DFT results

HfO2 (Pca21), Al on Hf's site next to a vacancy of O, charge 0, spin 1/2, on the O site with 4 Hf at a mean 2.18 Å, about C1 symmetry, nucleus: O with 3 Hf at 2.04 to 2.15 Å, 5.09 Å from the atom with the most spin by HSE06 hybrid DFT (remark: the electron may be partly the host's own) => Fermi contact hyperfine coupling a_iso of ¹⁷O -9.85 MHz, ¹⁷O dipolar hyperfine coupling T (A∥ = a_iso + 2T) -1.73 MHz, quadrupolar coupling constant χ of oxygen-17 2.10 MHz, quadrupolar asymmetry parameter ηQ 0.28, spin density integrated over the atom's Voronoi cell 0.012 electrons, atomic s spin population ρs (PAW sphere) 0.001 electrons
monoclinic zirconia (P2_1/c, #14), Ir_{Zr} defect, charge +1, spin 1, about C1 symmetry, nucleus: O with 1 Ir at 1.85 Å and 2 Zr at 2.18 to 2.27 Å, 1.85 Å from the atom with the most spin by PBEsol on HSE06 geometries (remark: the ground state is unsure) => Fermi contact hyperfine coupling a_iso of ¹⁷O -6.09 MHz, ¹⁷O dipolar hyperfine coupling T (A∥ = a_iso + 2T) 12.1 MHz, quadrupolar coupling constant χ of oxygen-17 -3.83 MHz, spin density integrated over the atom's Voronoi cell 0.310 electrons
HfZrO4 (Pc), N on O's site next to Ta on Hf's site, polar orthorhombic phase, Hf and Zr in alternate (001) planes, charge +1, spin 1/2, on the O site with 2 Hf and 1 Zr at a mean 2.11 Å, about C1 symmetry, nucleus: O with 2 Zr at 2.03 to 2.15 Å and 1 Hf at 2.14 Å, 2.86 Å from the atom with the most spin by DD-PBE0 on HSE06 geometries (remark: this charge is never the stable one) => Fermi contact hyperfine coupling a_iso of ¹⁷O -6.80 MHz, ¹⁷O dipolar hyperfine coupling T (A∥ = a_iso + 2T) -3.36 MHz, quadrupolar coupling constant χ of oxygen-17 1.81 MHz, spin density integrated over the atom's Voronoi cell 0.018 electrons
Si2N2O (Cmc21), C on N's site next to C on N's site, charge -1, spin 1/2, about C1 symmetry, nucleus: O with 2 Si at 1.61 to 1.63 Å, 2.79 Å from the atom with the most spin by r2SCAN on HSE06 geometries (remark: in a test radical the isotropic part was over 25% off the all-electron value) => Fermi contact hyperfine coupling a_iso of ¹⁷O -13.1 MHz, ¹⁷O dipolar hyperfine coupling T (A∥ = a_iso + 2T) -2.18 MHz
anatase (titanium dioxide), N_{O}-F_{O} associate, charge +1, spin 1/2, about Cs symmetry, nucleus: O with 3 Ti at 1.91 to 2.00 Å, 2.75 Å from the atom with the most spin, mean of 2 alike by HSE06 hybrid DFT (remark: this charge is never the stable one) => Fermi contact hyperfine coupling a_iso of ¹⁷O -11.2 MHz, ¹⁷O dipolar hyperfine coupling T (A∥ = a_iso + 2T) -5.87 MHz, quadrupolar coupling constant χ of oxygen-17 0.98 MHz, quadrupolar asymmetry parameter ηQ 0.64, spin density integrated over the atom's Voronoi cell 0.035 electrons, atomic s spin population ρs (PAW sphere) 0.002 electrons
beta-gallium oxide, Va_{O}-Li_{Ga} associate, charge +2, spin 1, on the Ga site with 4 O at a mean 1.84 Å and the O site with 3 Ga at a mean 1.91 Å, about Cs symmetry, nucleus: O with 3 Ga at 1.86 to 2.02 Å, 2.5 Å from the atom with the most spin, mean of 2 alike by PBEsol on HSE06 geometries => Fermi contact hyperfine coupling a_iso of ¹⁷O -13.6 MHz, ¹⁷O dipolar hyperfine coupling T (A∥ = a_iso + 2T) -17.3 MHz, quadrupolar coupling constant χ of oxygen-17 1.72 MHz, spin density integrated over the atom's Voronoi cell 0.215 electrons
alpha-Al2O3 (R-3c), Ca on Al's site next to interstitial Cu, charge +1, spin 1/2, about C1 symmetry, nucleus: O with 4 Al at 1.89 to 2.09 Å and 1 Cu at 2.03 Å, 2.03 Å from the atom with the most spin by HSE06 hybrid DFT => Fermi contact hyperfine coupling a_iso of ¹⁷O -10.9 MHz, ¹⁷O dipolar hyperfine coupling T (A∥ = a_iso + 2T) -6.18 MHz, quadrupolar coupling constant χ of oxygen-17 2.48 MHz, quadrupolar asymmetry parameter ηQ 0.32, spin density integrated over the atom's Voronoi cell 0.027 electrons, atomic s spin population ρs (PAW sphere) 0.001 electrons
bixbyite yttrium oxide, Al_{Y} defect, charge -1, spin 1/2, on the Y site with 6 O at a mean 2.28 Å, about C1 symmetry, nucleus: O with 4 Y at 2.22 to 2.31 Å, 4.2 Å from the atom with the most spin by HSE06 hybrid DFT => Fermi contact hyperfine coupling a_iso of ¹⁷O -17.8 MHz, ¹⁷O dipolar hyperfine coupling T (A∥ = a_iso + 2T) -3.54 MHz, quadrupolar coupling constant χ of oxygen-17 -0.96 MHz, quadrupolar asymmetry parameter ηQ 0.74, spin density integrated over the atom's Voronoi cell 0.068 electrons, atomic s spin population ρs (PAW sphere) 0.002 electrons
magnesium oxide, N_{O}-Li_{Mg} associate, charge +1, spin 1/2, about C1 symmetry, nucleus: O with 6 Mg at 2.09 to 2.14 Å, 2.79 Å from the atom with the most spin by r2SCAN on HSE06 geometries (remark: this charge is never the stable one; in a test radical the isotropic part was over 25% off the all-electron value) => Fermi contact hyperfine coupling a_iso of ¹⁷O -1.77 MHz, ¹⁷O dipolar hyperfine coupling T (A∥ = a_iso + 2T) -2.84 MHz
rutile germanium dioxide (P4_2/mnm, #136), Cu_{Ge} defect, charge 0, spin 3/2, about Cs symmetry, nucleus: O with 2 Ge at 1.84 to 1.86 Å and 1 Cu at 1.90 Å, 1.9 Å from the atom with the most spin by HSE06 hybrid DFT => Fermi contact hyperfine coupling a_iso of ¹⁷O -23.7 MHz, ¹⁷O dipolar hyperfine coupling T (A∥ = a_iso + 2T) -10.4 MHz, quadrupolar coupling constant χ of oxygen-17 8.66 MHz, quadrupolar asymmetry parameter ηQ 0.19, spin density integrated over the atom's Voronoi cell 0.173 electrons, atomic s spin population ρs (PAW sphere) 0.009 electrons
antiferrodistortive strontium titanate, Ru_{Ti} defect, charge +1, spin 3/2, about C1 symmetry, nucleus: O with 1 Ru at 1.91 Å, 1 Ti at 2.06 Å and 2 Sr at 2.68 Å, 1.91 Å from the atom with the most spin by r2SCAN on HSE06 geometries (remark: some of the distortion may be the host's own; in a test radical the isotropic part was over 25% off the all-electron value) => Fermi contact hyperfine coupling a_iso of ¹⁷O -6.67 MHz, ¹⁷O dipolar hyperfine coupling T (A∥ = a_iso + 2T) 4.66 MHz
α-quartz silica, S_{O}-Ga_{Si} associate, charge +2, spin 1/2, about C1 symmetry, nucleus: O with 1 Si at 1.62 Å and 1 Ga at 1.75 Å, 2.78 Å from the atom with the most spin by PBEsol on HSE06 geometries => Fermi contact hyperfine coupling a_iso of ¹⁷O -18.3 MHz, ¹⁷O dipolar hyperfine coupling T (A∥ = a_iso + 2T) -8.02 MHz, quadrupolar coupling constant χ of oxygen-17 -5.77 MHz, spin density integrated over the atom's Voronoi cell 0.055 electrons
rutile tin dioxide, Cd_{Sn} defect, charge +1, spin 3/2, about C1 symmetry, nucleus: O with 2 Sn at 2.12 to 2.13 Å and 1 Cd at 2.31 Å, with the most spin, mean of 2 alike by PBEsol on HSE06 geometries (remark: another electronic state than HSE06's) => Fermi contact hyperfine coupling a_iso of ¹⁷O -6.86 MHz, ¹⁷O dipolar hyperfine coupling T (A∥ = a_iso + 2T) -8.33 MHz, quadrupolar coupling constant χ of oxygen-17 5.02 MHz, spin density integrated over the atom's Voronoi cell 0.464 electrons